Calculated properties

With r2SCAN, we obtain for an extra Ga atom in borosilicate glass with four B to 15 Si (q = +2, E_F = E_g/2 above the VBM, average of the lowest-energy sites of all cells) (remark: not checked against measurements; the glass is a bond-switching model) a heat of solution relative to bulk Ga of 4.50 eV and a solution energy relative to a free Ga atom of 1.67 eV.
With r2SCAN, we obtain for Ta-site Cu in trigonal ditantalum nitride (P3̄1m) (rich limits from the elemental reference phases or the onset of spontaneous vacancy formation, neglecting secondary compound phases) (remark: not checked against measurements) a dissolution energy of Cu from bulk Cu (Ta-rich) of 2.52 eV and a dissolution energy of Cu from bulk Cu (N-rich) of 0.97 eV.
With r2SCAN, we obtain for copper interstitial in amorphous MgSiO₃ (q = -1, E_F = E_g/2 above the VBM, average of the lowest-energy sites of all cells) (remark: not checked against measurements; a learned potential made the glass) a heat of solution relative to bulk Cu of 3.24 eV and a solution energy relative to a free Cu atom of -0.66 eV.
Calculations on one triplet O2 molecule in Si₄O₅N₂ (amorphous) (lowest-energy site in one cell, centered 2.97 Å from the nearest atom of the pristine glass, shortest O–O contact 2.94 Å) with r²SCAN+rVV10 (remark: not checked against measurements; a learned potential made the glass; the search can miss sites where the gas takes an electron or reacts) yield an insertion energy (from the gas phase, negative when bound) of -0.33 eV and a ZPE correction to the solution energy of 0.02 eV.